Calculated properties

## orthorhombic YCo2CmO6 [Pmc2_1, no. 26]
r2SCAN+U results
electron density of states mass: 1.4 m_e
effective density of conduction states at 300 K: 4.2e+19 per cm³
distance to the next conduction band of its spin: 0.03 eV
hole mass: 8.4 m_e
hole density of states mass: 8.9 m_e
effective density of valence states at 300 K: 6.6e+20 per cm³

## monoclinic strontium cerium uranium arsenide (Sr3Ce2UAs6) [C2/m, no. 12]
r2SCAN+rVV10 results
magnetic moment: 0.00 μB per atom

## triclinic As2CuO8Zn2 [P-1, no. 2]
r²SCAN results
magnetic moment: 0.00 μB per atom

## KVCl5 [Imm2]
r2SCAN+U+rVV10 results
nearest neighbours (V–Cl): 2.18 Å
nearest neighbours (K–Cl): 3.12 Å